First-principles data

With r²SCAN, we obtain for Ca₅Cd₂ (Ibam, #72) an intermediate principal plasma energy normalized to the largest of 0.87, a solar absorption efficiency of a flat surface of 31 %, a visible light transmittance of a film 10 nm thick of 49 %, a quasi-static Q_LSPR (−ε1/ε2) at 633 nm of 1.19, a R(633 nm) of 69 % and a 633 nm reflectivity contrast between light polarizations of 13 points.
With r²SCAN, we obtain for Ti₄FeZn (P4/mmm, #123) an intermediate principal plasma energy normalized to the largest of 1, a solar absorption efficiency of a flat surface of 42 %, a visible light transmittance of a film 10 nm thick of 17 %, a quasi-static Q_LSPR (−ε1/ε2) at 633 nm of 0.01, a R(633 nm) of 61 % and a 633 nm reflectivity contrast between light polarizations of 0 points.
With r²SCAN, we obtain for TaNiB (Cmcm) an intermediate principal plasma energy normalized to the largest of 0.92, a solar absorption efficiency of a flat surface of 44 %, a visible light transmittance of a film 10 nm thick of 19 %, a quasi-static Q_LSPR (−ε1/ε2) at 555 nm of 0.00, a R(555 nm) of 52 % and a 555 nm reflectivity contrast between light polarizations of 8 points.
Calculations on HfNiBi (F4̄3m, #216) with r²SCAN yield an intermediate principal plasma energy normalized to the largest of 1, a solar absorption efficiency of a flat surface of 53 %, a visible light transmittance of a film 200 nm thick of 0.00 %, a quasi-static Q_LSPR (−ε1/ε2) at 555 nm of 0.00, a R(555 nm) of 42 % and a 555 nm reflectivity contrast between light polarizations of 0 points.
With r²SCAN, we obtain for ThMn₄Al₈ (I4/mmm, #139) an intermediate principal plasma energy normalized to the largest of 0.93, a solar absorption efficiency of a flat surface of 40 %, a visible light transmittance of a film 200 nm thick of 0.00 %, a quasi-static Q_LSPR (−ε1/ε2) at 555 nm of 0.00, a R(555 nm) of 54 % and a 555 nm reflectivity contrast between light polarizations of 2 points.
Calculations on HfPd₂Cd (Fm3̄m, #225) with r²SCAN yield an intermediate principal plasma energy normalized to the largest of 1, a solar absorption efficiency of a flat surface of 38 %, a visible light transmittance of a film 10 nm thick of 54 %, a quasi-static Q_LSPR (−ε1/ε2) at 800 nm of 2.314, a R(800 nm) of 82 % and a 800 nm reflectivity contrast between light polarizations of 0 points.
Calculations on CoHf₂N₂ (I4/mmm, #139) with r²SCAN yield an intermediate principal plasma energy normalized to the largest of 1, a solar absorption efficiency of a flat surface of 59 %, a visible light transmittance of a film 10 nm thick of 37 %, a quasi-static Q_LSPR (−ε1/ε2) at 633 nm of 0.00, a R(633 nm) of 37 % and a 633 nm reflectivity contrast between light polarizations of 0 points.
Calculations on In₃S (R3̄m, #166) with r2SCAN+rVV10 yield an intermediate principal plasma energy normalized to the largest of 1, a solar absorption efficiency of a flat surface of 33 %, a visible light transmittance of a film 10 nm thick of 18 %, a quasi-static Q_LSPR (−ε1/ε2) at 633 nm of 0.46, a R(633 nm) of 67 % and a 633 nm reflectivity contrast between light polarizations of 6 points.
Calculations on HfNb₃C₄ (Pm3̄m, #221) with r²SCAN yield an intermediate principal plasma energy normalized to the largest of 1, a solar absorption efficiency of a flat surface of 42 %, a visible light transmittance of a film 10 nm thick of 44 %, a quasi-static Q_LSPR (−ε1/ε2) at 633 nm of 0.07, a R(633 nm) of 43 % and a 633 nm reflectivity contrast between light polarizations of 0 points.
Calculations on Y₄N₃ (R3̄m, #166) with r²SCAN yield an intermediate principal plasma energy normalized to the largest of 1, a solar absorption efficiency of a flat surface of 58 %, a visible light transmittance of a film 10 nm thick of 71 %, a quasi-static Q_LSPR (−ε1/ε2) at 633 nm of 0.28, a R(633 nm) of 38 % and a 633 nm reflectivity contrast between light polarizations of 25 points.
Calculations on HgSbAs (P3m1) with r²SCAN yield an intermediate principal plasma energy normalized to the largest of 0.84, a solar absorption efficiency of a flat surface of 39 %, a visible light transmittance of a film 10 nm thick of 10 %, a quasi-static Q_LSPR (−ε1/ε2) at 633 nm of 0.00, a R(633 nm) of 58 % and a 633 nm reflectivity contrast between light polarizations of 6 points.
With r2SCAN+rVV10, we obtain for Ag3BiTe4 (C2/m) an intermediate principal plasma energy normalized to the largest of 0.67, a solar absorption efficiency of a flat surface of 42 %, a visible light transmittance of a film 10 nm thick of 17 %, a quasi-static Q_LSPR (−ε1/ε2) at 633 nm of 0.00, a R(633 nm) of 57 % and a 633 nm reflectivity contrast between light polarizations of 12 points.
Calculations on CrAl7 (Fm-3m) with r²SCAN yield an intermediate principal plasma energy normalized to the largest of 1, a solar absorption efficiency of a flat surface of 24 %, a visible light transmittance of a film 10 nm thick of 10 %, a quasi-static Q_LSPR (−ε1/ε2) at 633 nm of 0.55, a R(633 nm) of 75 % and a 633 nm reflectivity contrast between light polarizations of 0 points.
With r2SCAN+rVV10, we obtain for Ti5C4N (R-3m) an intermediate principal plasma energy normalized to the largest of 1, a solar absorption efficiency of a flat surface of 52 %, a visible light transmittance of a film 10 nm thick of 25 %, a quasi-static Q_LSPR (−ε1/ε2) at 1064 nm of 0.03, a R(1064 nm) of 45 % and a 1064 nm reflectivity contrast between light polarizations of 9 points.
With r²SCAN, we obtain for B20 MnSi (P213) an intermediate principal plasma energy normalized to the largest of 1, a solar absorption efficiency of a flat surface of 50 %, a visible light transmittance of a film 10 nm thick of 23 %, a quasi-static Q_LSPR (−ε1/ε2) at 633 nm of 0.00, a R(633 nm) of 46 % and a 633 nm reflectivity contrast between light polarizations of 0 points.
With r2SCAN+rVV10, we obtain for Y₂Ni₁₂P₇ (P6̄, #174) an intermediate principal plasma energy normalized to the largest of 0.43, a solar absorption efficiency of a flat surface of 46 %, a visible light transmittance of a film 10 nm thick of 33 %, a quasi-static Q_LSPR (−ε1/ε2) at 633 nm of 0.00, a R(633 nm) of 48 % and a 633 nm reflectivity contrast between light polarizations of 10 points.
With r²SCAN, we obtain for Ti₅VC₃ (C2/m, #12) an intermediate principal plasma energy normalized to the largest of 0.88, a solar absorption efficiency of a flat surface of 50 %, a visible light transmittance of a film 10 nm thick of 27 %, a quasi-static Q_LSPR (−ε1/ε2) at 633 nm of 0.00, a R(633 nm) of 46 % and a 633 nm reflectivity contrast between light polarizations of 12 points.
Calculations on La₃GaO (Pm3̄m, #221) with r2SCAN+rVV10 yield an intermediate principal plasma energy normalized to the largest of 1, a solar absorption efficiency of a flat surface of 39 %, a visible light transmittance of a film 200 nm thick of 0.00 %, a quasi-static Q_LSPR (−ε1/ε2) at 555 nm of 0.42, a R(555 nm) of 59 % and a 555 nm reflectivity contrast between light polarizations of 0 points.
Calculations on Ca₃ZnAl (Cmcm, #63) with r²SCAN yield an intermediate principal plasma energy normalized to the largest of 0.78, a solar absorption efficiency of a flat surface of 31 %, a quasi-static Q_LSPR (−ε1/ε2) at 1550 nm of 0.57, a R(1550 nm) of 78 % and a 1550 nm reflectivity contrast between light polarizations of 8 points.
Calculations on Sc₂ZrCd (P4/mmm, #123) with r²SCAN yield an intermediate principal plasma energy normalized to the largest of 1, a solar absorption efficiency of a flat surface of 42 %, a visible light transmittance of a film 10 nm thick of 30 %, a quasi-static Q_LSPR (−ε1/ε2) at 633 nm of 0.13, a R(633 nm) of 53 % and a 633 nm reflectivity contrast between light polarizations of 9 points.
With r²SCAN, we obtain for Nd₁₁Au₄In₉ (Cmmm, #65) an intermediate principal plasma energy normalized to the largest of 0.53, a solar absorption efficiency of a flat surface of 43 %, a visible light transmittance of a film 10 nm thick of 20 %, a quasi-static Q_LSPR (−ε1/ε2) at 633 nm of 0.00, a R(633 nm) of 54 % and a 633 nm reflectivity contrast between light polarizations of 3 points.
With r²SCAN, we obtain for HoNiCu₄ (P6̄m2, #187) an intermediate principal plasma energy normalized to the largest of 0.68, a solar absorption efficiency of a flat surface of 31 %, a visible light transmittance of a film 200 nm thick of 0.00 %, a quasi-static Q_LSPR (−ε1/ε2) at 555 nm of 0.43, a R(555 nm) of 60 % and a 555 nm reflectivity contrast between light polarizations of 7 points.
With r²SCAN, we obtain for Th₄Ge₃S (R3̄m, #166) an intermediate principal plasma energy normalized to the largest of 1, a solar absorption efficiency of a flat surface of 55 %, a visible light transmittance of a film 10 nm thick of 32 %, a quasi-static Q_LSPR (−ε1/ε2) at 633 nm of 0.00, a R(633 nm) of 42 % and a 633 nm reflectivity contrast between light polarizations of 0 points.
With r²SCAN, we obtain for K4Nb15O24 (C2/m) an intermediate principal plasma energy normalized to the largest of 0.97, a solar absorption efficiency of a flat surface of 61 %, a visible light transmittance of a film 10 nm thick of 44 %, a quasi-static Q_LSPR (−ε1/ε2) at 633 nm of 0.00, a R(633 nm) of 38 % and a 633 nm reflectivity contrast between light polarizations of 5 points.
With r²SCAN, we obtain for Zr₆Cu₇Zn₁₆ (Fm3̄m, #225) an intermediate principal plasma energy normalized to the largest of 1, a solar absorption efficiency of a flat surface of 38 %, a visible light transmittance of a film 200 nm thick of 0.00 %, a quasi-static Q_LSPR (−ε1/ε2) at 555 nm of 0.21, a R(555 nm) of 57 % and a 555 nm reflectivity contrast between light polarizations of 0 points.
With r²SCAN, we obtain for W4Co2C (Fd-3m) an intermediate principal plasma energy normalized to the largest of 1, a solar absorption efficiency of a flat surface of 40 %, a visible light transmittance of a film 200 nm thick of 0.00 %, a quasi-static Q_LSPR (−ε1/ε2) at 555 nm of 0.00, a R(555 nm) of 55 % and a 555 nm reflectivity contrast between light polarizations of 0 points.
Calculations on Pt₂GaSb (P6̄m2, #187) with r2SCAN+rVV10 yield an intermediate principal plasma energy normalized to the largest of 1, a solar absorption efficiency of a flat surface of 36 %, a visible light transmittance of a film 10 nm thick of 33 %, a quasi-static Q_LSPR (−ε1/ε2) at 633 nm of 0.59, a R(633 nm) of 56 % and a 633 nm reflectivity contrast between light polarizations of 46 points.
With r²SCAN, we obtain for rock-salt dysprosium antimonide an intermediate principal plasma energy normalized to the largest of 1, a solar absorption efficiency of a flat surface of 60 %, a visible light transmittance of a film 10 nm thick of 36 %, a quasi-static Q_LSPR (−ε1/ε2) at 532 nm of 0.00, a R(532 nm) of 38 % and a 532 nm reflectivity contrast between light polarizations of 0 points.
With r2SCAN+rVV10, we obtain for SrNi₂Ge (P6₃/mmc, #194) an intermediate principal plasma energy normalized to the largest of 1, a solar absorption efficiency of a flat surface of 43 % and a visible light transmittance of a film 10 nm thick of 39.2 %.
With r²SCAN, we obtain for YCoSn (Pnma, #62) an intermediate principal plasma energy normalized to the largest of 0.94, a solar absorption efficiency of a flat surface of 52 %, a visible light transmittance of a film 200 nm thick of 0.00 %, a quasi-static Q_LSPR (−ε1/ε2) at 555 nm of 0.00, a R(555 nm) of 43 % and a 555 nm reflectivity contrast between light polarizations of 8 points.
Calculations on Ta₅Sb₄ (I4/m, #87) with r2SCAN+rVV10 yield an intermediate principal plasma energy normalized to the largest of 0.87, a solar absorption efficiency of a flat surface of 46 %, a visible light transmittance of a film 10 nm thick of 26 %, a quasi-static Q_LSPR (−ε1/ε2) at 633 nm of 0.00, a R(633 nm) of 52 % and a 633 nm reflectivity contrast between light polarizations of 5 points.
Calculations on CoGeSi (F4̄3m, #216) with r²SCAN yield an intermediate principal plasma energy normalized to the largest of 1, a solar absorption efficiency of a flat surface of 45 %, a visible light transmittance of a film 200 nm thick of 0.00 %, a quasi-static Q_LSPR (−ε1/ε2) at 555 nm of 0.00, a R(555 nm) of 34 % and a 555 nm reflectivity contrast between light polarizations of 0 points.